Computed values

| compound | space group | system | theory | result |
|---|---|---|---|---|
| SbOCl | Pnma | - | the Bethe-Salpeter equation (on r2SCAN's bands) | E$_b$^BSE (lowest singlet exciton) 0.365 eV; E(first bright exciton) − E(S$_1$) 2 meV; energy spacing from the lowest singlet exciton (S$_1$) to the first nondark one 0.000 meV |
| KNO$_3$ | R3m | - | the Bethe-Salpeter equation (on r2SCAN's bands) | E$_b$^BSE (lowest singlet exciton) 4.153 eV; E(first bright exciton) − E(S$_1$) 3120 meV; energy spacing from the lowest singlet exciton (S$_1$) to the first nondark one 1835 meV; E(S$_1$) − E(T$_1$) 412.3 meV |
| TiOCl$_2$ | Imm2 | - | the Bethe-Salpeter equation (on r2SCAN's bands) | E$_b$^BSE (lowest singlet exciton) 1.137 eV; E(first bright exciton) − E(S$_1$) 887 meV; first bright exciton's total oscillator strength 0.48 per nm³; first bright exciton's oscillator strength in its most strongly absorbed polarisation 1.4 per nm³; E(S$_1$) − E(T$_1$) 74.2 meV |
| K$_2$Ti$_2$O$_5$·2H$_2$O | C2/m | - | the Bethe-Salpeter equation (on r2SCAN's bands) | E$_b$^BSE (lowest singlet exciton) 1.678 eV; E(first bright exciton) − E(S$_1$) 369 meV; energy spacing from the lowest singlet exciton (S$_1$) to the first nondark one 0.000 meV; first bright exciton's total oscillator strength 1.04 per nm³; first bright exciton's oscillator strength in its most strongly absorbed polarisation 3.1 per nm³; E(S$_1$) − E(T$_1$) 28.9 meV |
| Na$_2$ZnGeO$_4$ | Pc | gap: HSE06 | the Bethe-Salpeter equation (on r2SCAN's bands) | E$_b$^BSE (lowest singlet exciton) 0.599 eV |
| BiPO$_4$ | C2 | gap: HSE06 | the Bethe-Salpeter equation (on r2SCAN's bands) | E$_b$^BSE (lowest singlet exciton) 0.398 eV; E(first bright exciton) − E(S$_1$) 0.000 meV; first bright exciton's total oscillator strength 1.94 per nm³; first bright exciton's oscillator strength in its most strongly absorbed polarisation 5.8 per nm³ |
| HgWO$_4$ | C2/c | - | the Bethe-Salpeter equation (on r2SCAN's bands) | E$_b$^BSE (lowest singlet exciton) 0.511 eV; E(first bright exciton) − E(S$_1$) 156 meV; first bright exciton's total oscillator strength 0.30 per nm³; first bright exciton's oscillator strength in its most strongly absorbed polarisation 0.9 per nm³; E(S$_1$) − E(T$_1$) 176.9 meV |
| Li$_4$ZnO$_3$ | Imm2 | - | the Bethe-Salpeter equation (on r2SCAN's bands) | E$_b$^BSE (lowest singlet exciton) 0.814 eV; E(first bright exciton) − E(S$_1$) 0.000 meV; first bright exciton's total oscillator strength 1.58 per nm³; first bright exciton's oscillator strength in its most strongly absorbed polarisation 4.7 per nm³; E(S$_1$) − E(T$_1$) 184.2 meV |
| K2Be2O3 | I213 | gap: G0W0 | the Bethe-Salpeter equation (on r2SCAN's bands) | E$_b$^BSE (lowest singlet exciton) 0.999 eV; E(first bright exciton) − E(S$_1$) 447 meV; energy spacing from the lowest singlet exciton (S$_1$) to the first nondark one 447 meV; E(S$_1$) − E(T$_1$) 105.9 meV |
| LiBaF$_3$ | Pm-3m | - | the Bethe-Salpeter equation (on r2SCAN's bands) | E$_b$^BSE (lowest singlet exciton) 1.050 eV; E(first bright exciton) − E(S$_1$) 636 meV; E(S$_1$) − E(T$_1$) 46.7 meV |
| BaTi(PO4)2 | C2/m | gap: G0W0 | the Bethe-Salpeter equation (on r2SCAN's bands) | E$_b$^BSE (lowest singlet exciton) 1.411 eV; E(first bright exciton) − E(S$_1$) 387 meV; energy spacing from the lowest singlet exciton (S$_1$) to the first nondark one 214 meV; first bright exciton's total oscillator strength 0.22 per nm³; first bright exciton's oscillator strength in its most strongly absorbed polarisation 0.7 per nm³; E(S$_1$) − E(T$_1$) 73.7 meV |
| Ca$_2$VN$_3$ | C2/c | - | the Bethe-Salpeter equation (on r2SCAN's bands) | E$_b$^BSE (lowest singlet exciton) 0.406 eV; E(first bright exciton) − E(S$_1$) 33 meV; energy spacing from the lowest singlet exciton (S$_1$) to the first nondark one 33 meV; first bright exciton's total oscillator strength 1.78 per nm³; first bright exciton's oscillator strength in its most strongly absorbed polarisation 5.3 per nm³; E(S$_1$) − E(T$_1$) 68.8 meV |
| RbSnVO$_4$ | P3 | gap: G0W0 | the Bethe-Salpeter equation (on r2SCAN's bands) | E$_b$^BSE (lowest singlet exciton) 1.365 eV; E(first bright exciton) − E(S$_1$) 76 meV; energy spacing from the lowest singlet exciton (S$_1$) to the first nondark one 0.000 meV; first bright exciton's total oscillator strength 1.44 per nm³; first bright exciton's oscillator strength in its most strongly absorbed polarisation 2.2 per nm³; E(S$_1$) − E(T$_1$) 358.9 meV |
| Ba$_3$GeSi$_2$O$_9$ | C2/c | gap: G0W0 | the Bethe-Salpeter equation (on r2SCAN's bands) | E$_b$^BSE (lowest singlet exciton) 0.792 eV; E(first bright exciton) − E(S$_1$) 313 meV; energy spacing from the lowest singlet exciton (S$_1$) to the first nondark one 0.000 meV; first bright exciton's total oscillator strength 0.92 per nm³; first bright exciton's oscillator strength in its most strongly absorbed polarisation 2.7 per nm³; E(S$_1$) − E(T$_1$) 390.2 meV |
| MgP$_2$H$_2$F$_{10}$ | P-1 | gap: G0W0 | the Bethe-Salpeter equation (on r2SCAN's bands) | E$_b$^BSE (lowest singlet exciton) 3.049 eV; E(first bright exciton) − E(S$_1$) 0.000 meV; energy spacing from the lowest singlet exciton (S$_1$) to the first nondark one 0.000 meV; first bright exciton's total oscillator strength 2.24 per nm³; first bright exciton's oscillator strength in its most strongly absorbed polarisation 6.7 per nm³; E(S$_1$) − E(T$_1$) 933.3 meV |
| ThNCl | P4/nmm | - | the Bethe-Salpeter equation (on r2SCAN's bands) | E$_b$^BSE (lowest singlet exciton) 0.311 eV; E(S$_1$) − E(T$_1$) 23.0 meV |
| GaAlI$_2$Br$_2$ | Fmm2 | - | the Bethe-Salpeter equation (on r2SCAN's bands) | E$_b$^BSE (lowest singlet exciton) 0.725 eV; E(first bright exciton) − E(S$_1$) 0.000 meV; first bright exciton's total oscillator strength 3.98 per nm³; first bright exciton's oscillator strength in its most strongly absorbed polarisation 11.9 per nm³; E(S$_1$) − E(T$_1$) 582.2 meV |
| LiAs$_2$O$_3$I | P321 | gap: HSE06 | the Bethe-Salpeter equation (on r2SCAN's bands) | E$_b$^BSE (lowest singlet exciton) 0.372 eV; E(first bright exciton) − E(S$_1$) 0.000 meV; energy spacing from the lowest singlet exciton (S$_1$) to the first nondark one 0.000 meV; first bright exciton's total oscillator strength 7.31 per nm³; first bright exciton's oscillator strength in its most strongly absorbed polarisation 11.0 per nm³; E(S$_1$) − E(T$_1$) 206.1 meV |
| CaNbO$_2$N | Cc | - | the Bethe-Salpeter equation (on r2SCAN's bands) | E$_b$^BSE (lowest singlet exciton) 0.398 eV; E(first bright exciton) − E(S$_1$) 112 meV |
| Sb$_2$O$_3$ | P2$_1$/m | - | the Bethe-Salpeter equation (on r2SCAN's bands) | E$_b$^BSE (lowest singlet exciton) 0.425 eV; E(first bright exciton) − E(S$_1$) 0.000 meV; energy spacing from the lowest singlet exciton (S$_1$) to the first nondark one 0.000 meV; first bright exciton's total oscillator strength 1.90 per nm³; first bright exciton's oscillator strength in its most strongly absorbed polarisation 5.7 per nm³; E(S$_1$) − E(T$_1$) 256.4 meV |
| MgB$_2$O$_4$ | I-4 | gap: G0W0 | the Bethe-Salpeter equation (on r2SCAN's bands) | E$_b$^BSE (lowest singlet exciton) 0.720 eV; E(first bright exciton) − E(S$_1$) 0.000 meV; energy spacing from the lowest singlet exciton (S$_1$) to the first nondark one 0.000 meV; first bright exciton's total oscillator strength 3.07 per nm³; first bright exciton's oscillator strength in its most strongly absorbed polarisation 9.2 per nm³; E(S$_1$) − E(T$_1$) 116.3 meV |
| Sr(HF2)F | P4/nmm | gap: G0W0 | the Bethe-Salpeter equation (on r2SCAN's bands) | E$_b$^BSE (lowest singlet exciton) 1.602 eV; energy spacing from the lowest singlet exciton (S$_1$) to the first nondark one 0.000 meV; E(S$_1$) − E(T$_1$) 166.2 meV |
| CuPO$_2$F$_2$ | Cmcm | - | the Bethe-Salpeter equation (on r2SCAN's bands) | E$_b$^BSE (lowest singlet exciton) 1.454 eV; E(first bright exciton) − E(S$_1$) 627 meV; first bright exciton's total oscillator strength 3.46 per nm³; first bright exciton's oscillator strength in its most strongly absorbed polarisation 10.4 per nm³; E(S$_1$) − E(T$_1$) 815.0 meV |
| GeS$_2$ | P4$_2$/nmc | - | the Bethe-Salpeter equation (on r2SCAN's bands) | E$_b$^BSE (lowest singlet exciton) 0.245 eV |
| RbGeS$_2$ | C2/m | - | the Bethe-Salpeter equation (on r2SCAN's bands) | E$_b$^BSE (lowest singlet exciton) 0.835 eV; E(first bright exciton) − E(S$_1$) 0.000 meV; energy spacing from the lowest singlet exciton (S$_1$) to the first nondark one 0.000 meV; first bright exciton's total oscillator strength 0.68 per nm³; first bright exciton's oscillator strength in its most strongly absorbed polarisation 2.0 per nm³; E(S$_1$) − E(T$_1$) 207.7 meV |
| KSnVO$_4$ | Cmcm | - | the Bethe-Salpeter equation (on r2SCAN's bands) | E$_b$^BSE (lowest singlet exciton) 0.702 eV; E(first bright exciton) − E(S$_1$) 0.000 meV; first bright exciton's total oscillator strength 0.77 per nm³; first bright exciton's oscillator strength in its most strongly absorbed polarisation 2.3 per nm³; E(S$_1$) − E(T$_1$) 293.4 meV |
| Mg2ScTaO6 | R3 | gap: G0W0 | the Bethe-Salpeter equation (on r2SCAN's bands) | E$_b$^BSE (lowest singlet exciton) 1.228 eV; E(first bright exciton) − E(S$_1$) 0.000 meV; energy spacing from the lowest singlet exciton (S$_1$) to the first nondark one 0.000 meV; first bright exciton's total oscillator strength 0.36 per nm³; first bright exciton's oscillator strength in its most strongly absorbed polarisation 1.1 per nm³; E(S$_1$) − E(T$_1$) 223.5 meV |
| NaTl$_2$F$_3$ | I4/mmm | - | the Bethe-Salpeter equation (on r2SCAN's bands) | E$_b$^BSE (lowest singlet exciton) 0.580 eV; E(first bright exciton) − E(S$_1$) 0.000 meV; first bright exciton's total oscillator strength 7.47 per nm³; first bright exciton's oscillator strength in its most strongly absorbed polarisation 11.2 per nm³ |
| Li2NiO3 | C2/m | - | the Bethe-Salpeter equation (on r2SCAN's bands) | E$_b$^BSE (lowest singlet exciton) 0.865 eV; E(S$_1$) − E(T$_1$) 514.1 meV |
| CsLiBaH$_4$ | I4mm | - | the Bethe-Salpeter equation (on r2SCAN's bands) | E$_b$^BSE (lowest singlet exciton) 0.657 eV; E(first bright exciton) − E(S$_1$) 23 meV; first bright exciton's total oscillator strength 1.87 per nm³; first bright exciton's oscillator strength in its most strongly absorbed polarisation 2.8 per nm³ |
| Na$_2$P$_2$O$_3$S$_3$ | P1 | gap: G0W0 | the Bethe-Salpeter equation (on r2SCAN's bands) | E$_b$^BSE (lowest singlet exciton) 1.857 eV; E(first bright exciton) − E(S$_1$) 417 meV; first bright exciton's total oscillator strength 0.15 per nm³; first bright exciton's oscillator strength in its most strongly absorbed polarisation 0.5 per nm³; E(S$_1$) − E(T$_1$) 486.7 meV |
| CsAsO$_2$ | Ama2 | gap: G0W0 | the Bethe-Salpeter equation (on r2SCAN's bands) | E$_b$^BSE (lowest singlet exciton) 1.799 eV; E(first bright exciton) − E(S$_1$) 0.000 meV; first bright exciton's total oscillator strength 1.43 per nm³; first bright exciton's oscillator strength in its most strongly absorbed polarisation 4.3 per nm³; E(S$_1$) − E(T$_1$) 644.6 meV |